{"formula": "KAlO2", "sg": "Pna21, #33", "xc": "hybrid DFT (HSE06)", "calculated minimum direct band gap [eV]": 5.594}
{"formula": "C2BiO3", "sg": "C2/m, #12", "case": "-2.4% (100) biaxial strain", "xc": "TASK", "calculated minimum direct band gap [eV]": 3.197}
{"formula": "KLaS2", "sg": "R-3m, #166", "case": "[1-100] axis strained uniaxially by -1.5%", "xc": "SOGGA", "calculated minimum direct band gap [eV]": 2.664}
{"formula": "MgCdSn2P4", "sg": "I-4, #82", "xc": "hybrid DFT (HSE06)", "calculated minimum direct band gap [eV]": 1.665}
{"formula": "InGa2Al2N5", "sg": "I-4m2, #119", "xc": "hybrid DFT (HSE06)", "calculated minimum direct band gap [eV]": 2.666}
{"formula": "RbKGaF5", "sg": "Pmmm", "xc": "DD-RSH-CAM", "calculated minimum direct band gap [eV]": 12.87}
{"formula": "LiScRhAs", "sg": "F-43m, #216", "xc": "r²SCAN50", "calculated minimum direct band gap [eV]": 3.069}
{"formula": "AlGeO3", "sg": "P-31m, #162", "case": "under 10 GPa", "xc": "hybrid DFT (HSE06)", "calculated minimum direct band gap [eV]": 5.761}